First-principles data

When Ba3LaRu2Ta2O12 (Pn-3m) is calculated with r²SCAN, the atomic volume is 13.2 A^3/atom.

We ran r²SCAN on K2Ge2SiO7 (P21) and found that its atomic volume is 14.9 A^3/atom.

When Sr4HfGe3O12 (Im-3m) is calculated with r²SCAN, the atomic volume is 11.7 A^3/atom.

We ran r²SCAN on BaMg3ZnTe5 (P213) and found that its atomic volume is 34.3 A^3/atom.

When Fe5B6 (Cmmm) is calculated with r²SCAN, the atomic volume is 7.9 A^3/atom.

We ran r2SCAN+rVV10 on Mg3Se2S (P-3m1) and found that its atomic volume is 19.3 A^3/atom.

We ran r2SCAN+U on MoTeO6 (P321) and found that its atomic volume is 14.0 A^3/atom.

When NbCu2Au15In2 (C2/m) is calculated with HSE06, the atomic volume is 17.3 A^3/atom.

When PbCdV2O8 (C2/m) is calculated with r2SCAN+U, the atomic volume is 14.4 A^3/atom.

We ran r²SCAN on ZrTa2 (P63/mmc) and found that its atomic volume is 20.1 A^3/atom.

When CuAuAl2O4 (R-3m) is calculated with HSE06, the atomic volume is 10.6 A^3/atom.

When Th2Co3Ga (P63/mmc) is calculated with r²SCAN, the atomic volume is 17.0 A^3/atom.